{"compound": "reduced-density amorphous InGaZnO4 (ρ = 5.24 g cm⁻³)", "system": "In atom (neighbours O at 2.03, 2.05, 2.08, 2.11 and 2.54 Å; nearest metal Zn at 3.05 Å; 3.33 Å from the defect) at an O vacancy (charge +1; the missing O was bonded to 3 In and 1 Zn; nearest metals In at 1.6 Å, In at 2.0 Å, In at 2.8 Å, Zn at 2.8 Å and Zn at 3.3 Å)", "method": "HSE06 on r2SCAN geometries", "remark": "a learned potential made the glass; this form is never the stable one in HSE06", "net s spin on the atom (in its PAW sphere) [electrons]": 0.002, "net p spin on the atom (in its PAW sphere) [electrons]": 0.001, "net d spin on the atom (in its PAW sphere) [electrons]": 0.001}
{"compound": "hydroxylated α-cristobalite SiO2(101) with 4.9 single silanols per nm²", "system": "reaction O-SiMe3* + ZrCl4 → O-ZrCl3* + SiMe3Cl (inhibitor's displacement; following O-H* + SiMe3(NMe2) → O-SiMe3* + HNMe2; the grafted Si is bonded to one O of the surface), 1.63 nm² cell", "method": "HSE06-D3(BJ)//r2SCAN+rVV10", "remark": "not checked against measurements", "adsorption energy before reaction (negative if bound) [eV]": -1.17, "reaction energy (from the separated reactants to the separated products) [eV]": -0.34, "reaction energy (from the separated reactants to the adsorbed products, before desorption) [eV]": -0.86, "desorption energy of the gaseous product [eV]": 0.51}
{"compound": "hydroxylated (-111) surface of monoclinic HfO2 with 2.3 terminal and 2.3 bridging OH groups per nm²", "system": "surface O atom (bonded to Mo of the adsorbate; accepting an H bond from O; 1.4 Å above the adsorbate-free surface's top heavy atom) beside the adsorbed product of the step O-H* + MoF6 → O-MoF5* + HF, coverage 0.76 per nm²", "method": "r2SCAN on r2SCAN+rVV10 geometries", "remark": "the product may have lower forms; less sure, as electrons probably drifted into a level that the hole pulls down", "Bader charge of O (with the core hole, counting its charge) [e]": -0.49}